- orthorhombic Rh-Pt-Zn compound RhPt2Zn [Cmmm, no. 65], -4.5% (001) biaxial strain: HSE06 mean Fermi velocity 5.682 10⁵ m/s, energy relative to the unstrained cell 74.93 meV/atom, mean in-plane stress, positive in tension -19.55 GPa
- ZrAuGe2 [P4/mmm]: OFR2 (remark: doubtful) mean Fermi velocity 6.002 10⁵ m/s
- tetragonal Ta-Mo-Ga compound Ta2MoGa [P4/mmm, no. 123]: LDA (remark: doubtful) mean Fermi velocity 3.891 10⁵ m/s
- tetragonal Pt-Cd-Ag-Zn compound PtCdAgZn [P4mm, no. 99], in the PtAuAgZn lattice: HSE03+SOC (remark: doubtful) mean Fermi velocity 9.892 10⁵ m/s
- tetragonal Cd-Ag-Cu compound CdAgCu [I4mm, no. 107]: LDA (remark: doubtful) mean Fermi velocity 12.65 10⁵ m/s
- tetragonal zirconium indium silicide ZrInSi2 [P4/mmm, no. 123]: LAK (remark: doubtful) mean Fermi velocity 6.714 10⁵ m/s
- tetragonal gold indium antimonide AuInSb2 [P4/mmm, no. 123]: N12 (remark: doubtful) mean Fermi velocity 7.850 10⁵ m/s
- hexagonal Ir-Cu compound IrCu3 [P-6m2, no. 187]: r²SCAN (remark: doubtful) mean Fermi velocity 5.257 10⁵ m/s
- orthorhombic Ir-Au compound Ir3Au [Cmmm, no. 65], in the Pt3Au lattice: PBEsol (remark: doubtful) mean Fermi velocity 3.238 10⁵ m/s
- orthorhombic Ti-Al compound TiAl3 [Pmmm, no. 47]: SG4 (remark: doubtful) mean Fermi velocity 3.797 10⁵ m/s
- Ag2In [R3m]: LDA (remark: doubtful) mean Fermi velocity 9.959 10⁵ m/s
- Zr2TiGa [P4/mmm], on the lattice of Zr2TiSn: WC (remark: doubtful) mean Fermi velocity 2.404 10⁵ m/s
- tetragonal Ti-Rh compound Ti2Rh [I4/mmm, no. 139], -1.2% (001) biaxial strain: r²SCAN mean Fermi velocity 4.557 10⁵ m/s, energy relative to the unstrained cell 4.237 meV/atom, mean in-plane stress, positive in tension -3.694 GPa
- NiAs-type PdTe, uniaxially strained by -0.75% along [0001]: PBEsol (remark: doubtful) mean Fermi velocity 5.929 10⁵ m/s
- CaLaNi [I4mm]: HISS+SOC (remark: doubtful) mean Fermi velocity 3.735 10⁵ m/s
- NbGa [Cmcm], -1% biaxial strain in the (010) plane: rSCAN mean Fermi velocity 4.660 10⁵ m/s
- orthorhombic Pd-Zn compound Pd3Zn [Pmmm, no. 47], in the Rh3Zn lattice: HISS mean Fermi velocity 7.237 10⁵ m/s
- Ag3In [P-6m2]: LDA (remark: doubtful) mean Fermi velocity 11.31 10⁵ m/s
- In2SnPb [I-4m2]: SOGGA (remark: doubtful) mean Fermi velocity 9.837 10⁵ m/s
- tetragonal magnesium scandium germanide MgScGe2 [P4/mmm, no. 123]: r2SCAN+D3(BJ)-ATM (remark: doubtful) mean Fermi velocity 7.059 10⁵ m/s
- tetragonal Ta-Nb-In compound Ta2NbIn [P4/mmm, no. 123], in the Zr2NbIn lattice: LDA (remark: doubtful) mean Fermi velocity 3.324 10⁵ m/s
- tetragonal ordered Mg0.5Cd0.5 [P4/mmm, no. 123], in the PdCd lattice: HSE06 (remark: doubtful) mean Fermi velocity 13.39 10⁵ m/s
- AuCu I, uniaxially strained by -1.6% along [001]: HSE06 (remark: doubtful) mean Fermi velocity 12.46 10⁵ m/s
- hexagonal Rh-Sn compound RhSn [P63/mmc, no. 194]: BEEF-vdW (remark: doubtful) mean Fermi velocity 7.614 10⁵ m/s
- L12 Pt3Ag [Pm-3m], -1.6% uniaxial strain along [001]: r²SCAN mean Fermi velocity 4.382 10⁵ m/s, energy relative to the unstrained cell 1.483 meV/atom, uniaxial stress, positive in tension -1.731 GPa
- tetragonal titanium silicide TiSi [P4/mmm, no. 123], in the TiAl lattice: rev-vdW-DF2 (remark: doubtful) mean Fermi velocity 4.246 10⁵ m/s
- hcp Cd, uniaxially strained by -1.5% along [11-20]: optPBE-vdW (remark: doubtful) mean Fermi velocity 12.20 10⁵ m/s
- tetragonal ordered In0.5Ga0.5 [P4/mmm, no. 123]: HSE06 (remark: doubtful) mean Fermi velocity 17.05 10⁵ m/s
- CsCl-type RhIn [Pm-3m]: LDA mean Fermi velocity 3.854 10⁵ m/s
- tetragonal Zn-Ag-Al compound ZnAgAl2 [P4/mmm, no. 123]: LDA (remark: doubtful) mean Fermi velocity 10.85 10⁵ m/s
- tetragonal Rh-In-Sn compound Rh2InSn [P4/mmm, no. 123]: r²SCAN (remark: doubtful) mean Fermi velocity 5.169 10⁵ m/s
- tetragonal Sc-La-Y-Ag compound ScLaYAg [P4mm, no. 99]: LDA (remark: doubtful) mean Fermi velocity 2.574 10⁵ m/s